{"compound": "CoAgRbBr₄", "space_group": "P2₁/m", "method": "r²SCAN+U+rVV10", "mean Bader basin volume (Rb) [Å³]": 29.3, "mean Bader basin volume (Ag) [Å³]": 21.1, "mean Bader basin volume (Co) [Å³]": 13.2, "mean Bader basin volume (Br) [Å³]": 36.4}
{"compound": "RuScB₂", "space_group": "Pnma", "method": "DFT (r2SCAN)", "interband ε2 (3 eV)": 15, "interband ε2 (5 eV)": 10}
{"compound": "L12 HgTi₃", "method": "DFT (r2SCAN)", "bulk modulus [GPa]": 115}
{"compound": "Ti3NiIr2In2Al", "space_group": "Amm2", "method": "DFT (r2SCAN)", "resistivity times mean free path along worst axis [×10⁻¹⁶ Ω m²]": 164}